DFT results

When CaRu2P2 in I4/mmm is calculated with HSE06+SOC, the 300 K intrinsic carrier concentration is 4.9e+21 cm^-3, the 600 K intrinsic carrier concentration is 4.9e+21 cm^-3 and the 900 K intrinsic carrier concentration is 4.9e+21 cm^-3.

We ran r2SCAN+SOC on Ag2ZnSnTeS3 in Cm (remark: The undoped crystal's own electrons and holes change the coefficient by 10 μV/K or more up to 10¹⁹ per cm³ at 600 K and up to 10²⁰ at 900 K, and the second set's often at heavier doping and lower temperature too. Those values, of which some even have their sign reversed, hang on the gap, and on giving electrons and holes the same relaxation time. r2SCAN usually makes a gap too narrow. HSE06 gives these bands a gap of 0.89 eV) and found that its 300 K intrinsic carrier concentration is 1.2e+16 cm^-3, its 600 K intrinsic carrier concentration is 1.1e+18 cm^-3 and its 900 K intrinsic carrier concentration is 6.8e+18 cm^-3.